{"compound": "Na2SrZrF8", "space_group": "I-4, no. 82", "method": "DFT (r2SCAN)", "mean Bader atomic volume of sodium [Å3]": 8.7, "mean Bader atomic volume of strontium [Å3]": 16.3, "mean Bader atomic volume of zirconium [Å3]": 9.4, "mean Bader atomic volume of fluorine [Å3]": 15.4}
{"compound": "Sr5Mn3O12F", "space_group": "P63/m", "method": "r²SCAN+U shifted to the HSE06 gap", "static refractive index n(0)": 1.90, "high-frequency relative permittivity": 3.61, "refractive index n (λ = 589 nm)": 1.96, "static electronic birefringence": 0.004, "optical birefringence at 589 nm": 0.002, "Abbe number": 21}
{"compound": "CuAuSb", "space_group": "P4/nmm, no. 129", "method": "DFT (r2SCAN)", "imaginary part of the interband dielectric function at 0.5 eV": 45, "imaginary part of the interband dielectric function at 0.75 eV": 30, "imaginary part of the interband dielectric function at 1 eV": 16, "imaginary part of the interband dielectric function at 1.25 eV": 24, "imaginary part of the interband dielectric function at 1.5 eV": 30, "imaginary part of the interband dielectric function at 2 eV": 27}
{"compound": "VHP2O7", "space_group": "P21", "method": "r²SCAN+U", "mean atoms-in-molecules (AIM) charge on V [e]": 2.07, "mean atoms-in-molecules (AIM) charge on H [e]": 0.67, "mean atoms-in-molecules (AIM) charge on P [e]": 3.89, "mean atoms-in-molecules (AIM) charge on O [e]": -1.50}
{"compound": "Ca2RuSn3", "space_group": "P6_3/mmc, no. 194", "system": "tin-119 Mössbauer spectra", "method": "DFT (r2SCAN)", "isomeric shift of Sn referred to CaSnO3 or SnO2 [mm/s]": 1.83, "Sn quadrupole splitting [mm/s]": 1.80, "Vzz(Sn) [×10²¹ V/m²]": -21.6, "EFG asymmetry parameter η at the Sn site": 0.12}
{"compound": "BiRe2O6", "space_group": "C2/c, no. 15", "method": "DFT (r2SCAN)", "L* value": 53, "a* (CIELAB colour)": 11, "CIE 1976 b* coordinate": 0.00, "chroma in the CIE L*a*b* colour space": 11}
{"compound": "BaLu2Si3O10", "space_group": "P2_1/m, no. 11", "method": "DFT (r2SCAN)", "theoretical bandgap energy [eV]": 5.49}
{"compound": "SrSnS2F", "space_group": "P4/nmm, no. 129", "method": "DFT (r2SCAN)", "plasma frequency [eV]": 3.54, "root-mean-square Fermi velocity [×10⁵ m/s]": 7.61, "electrical resistivity times electron MFP [×10⁻¹⁶ Ω m²]": 29.9, "min. plasma freq. [eV]": 0.09, "largest intraband plasma frequency [eV]": 4.34, "ρλ product along the best axis [×10⁻¹⁶ Ω m²]": 20.0}
{"compound": "U2O5", "space_group": "C2/c, no. 15", "method": "hybrid DFT (HSE06)", "theoretical bandgap energy [eV]": 3.14}
{"compound": "Ti2Pd9Sb", "space_group": "P4/mmm, no. 123", "method": "DFT (r2SCAN)", "number of electrons in occupied 3d states per Ti atom": 2.6, "Ti 3d-band center vs. EF (occupied states) [eV]": -2.85, "number of electrons in occupied 4d states per Pd atom": 9.3, "Pd 4d-band center vs. EF (occupied states) [eV]": -3.38, "number of electrons in occupied 5s states per Sb atom": 1.6, "Sb 5s-band center vs. EF (occupied states) [eV]": -10.07}
{"compound": "NiCuSb2", "space_group": "P-3m1, no. 164", "method": "DFT (r2SCAN)", "mean atoms-in-molecules (AIM) charge on Ni [e]": -0.25, "mean atoms-in-molecules (AIM) charge on Cu [e]": 0.03, "mean atoms-in-molecules (AIM) charge on Sb [e]": 0.11}
{"compound": "Rb2Bi2S3F2", "space_group": "C2/m, no. 12", "method": "hybrid DFT (HSE06)", "theoretical bandgap energy [eV]": 2.13}